Calculated properties

Formula & Symmetry & Method & Electronic DOS at the Fermi energy [per eV per atom] \\
\hline
tetragonal Mg$_{4}$Pt$_{5}$In & No. 123 & r2SCAN & 0.24 \\
Co6Pt12Cu & R-3 & r2SCAN & 0.77 \\
La5Zn4Sn & P4/mmm & r2SCAN & 0.78 \\
tetragonal Ca$_{2}$As$_{2}$Te & No. 139 & r2SCAN+rVV10 & 0.27 \\
tetragonal NbW$_{4}$Cr & No. 123 & r2SCAN & 0.43 \\
NiAs-type CoSb & P63/mmc & r2SCAN & 0.49 \\
orthorhombic Eu$_{2}$Rh$_{5}$B$_{4}$ & No. 69 & r2SCAN & 0.46 \\
hexagonal HfZn$_{2}$ & No. 194 & r2SCAN & 0.22 \\
orthorhombic Sc$_{5}$Sb$_{2}$Te$_{2}$ & No. 64 & r2SCAN & 0.82 \\
SrCa2Ag4 & Immm & r2SCAN & 0.44 \\
monoclinic Ba$_{3}$AuIn$_{2}$ & No. 15 & r2SCAN & 0.64 \\
monoclinic Mg$_{3}$Cu$_{2}$Ga$_{4}$ & No. 12 & r2SCAN & 0.28 \\
TiTa2Be9 & R-3m & r2SCAN & 0.32 \\
trigonal Sc$_{3}$MgCu$_{8}$ & No. 156 & r2SCAN & 0.57 \\
hexagonal CaRh$_{6}$Ge$_{4}$ & No. 187 & r2SCAN & 0.39 \\
ScNbAl2 & P4/mmm & r2SCAN & 0.72 \\
orthorhombic Y$_{2}$Al$_{3}$Sn & No. 25 & r2SCAN & 0.39 \\
tetragonal Hf$_{3}$In & No. 139 & r2SCAN & 0.74 \\
YIr2Si & I41/amd & r2SCAN & 0.33 \\
BiZn2IrO8 & Cmmm & r2SCAN & 0.13 \\
cubic Zr$_{6}$Tl$_{2}$H & No. 225 & r2SCAN & 0.49 \\
B2 CoAl & - & r2SCAN & 0.18 \\
tetragonal PrPdSb$_{2}$ & No. 129 & r2SCAN+rVV10 & 0.62 \\
L12 ScGa3 & Pm-3m & r2SCAN & 0.43 \\